DFT results

Q: What does LDA on r2SCAN+rVV10 geometries give for a 180° domain wall on the (100) plane of Pca2_1 HfO2 (biaxially strained by -1% in the plane normal to the polar axis, with the tetragonal pattern kept and the polar layers offset by half a cell) (remark: not checked against measurements)?
A: The wall energy is 563.5 mJ/m² and the areal energy barrier for the whole domain wall to move by one step, oxygen not leaving its cation tetrahedron is 19.4 mJ/m².

Q: What does DFT (PBEsol) give for the 180° domain wall on the (31-40) plane in wurtzite CuI (kinked IDB*, kink spacing 3½ cells, migrating by kink motion, +3% biaxial strain perpendicular to the polar axis) (remark: not checked against measurements)?
A: The wall energy is 44.5 mJ/m², the domain-wall migration barrier per unit area is 30.1 mJ/m² and the polarization change across the domain wall is 50.2 μC cm⁻².

Task: estimate the r2SCAN+rVV10 result for a 180° domain wall on the (100) plane of Pca2_1 ZrO2 (with the tetragonal pattern reversed and the polar layers in register, strained across the polar axis by 0% along a and +3% along b) (remark: not checked against measurements).
Answer: wall energy 286.3 mJ/m², domain-wall migration barrier for a one-step move of the whole wall, oxygen crossing the cation plane 13.5 mJ/m², field that removes the barrier for the whole wall to move at 0 K (with oxygen crossing the cation plane) 1.7 MV/cm, change in polarization across the wall, with oxygen crossing the cation plane 135.8 μC cm⁻² and dilatation normal to the domain wall -8 pm

Task: estimate the r2SCAN on r2SCAN+rVV10 geometries result for the 180° domain wall on the (11-20) plane in wurtzite Zn0.833Mg0.167O (inversion domain boundary of armchair type, one random atomic arrangement on 240 sites, no configurational averaging) (remark: not checked against measurements).
Answer: wall energy 186 mJ/m² and mean areal energy barrier for flat-wall motion over one step 125 mJ/m²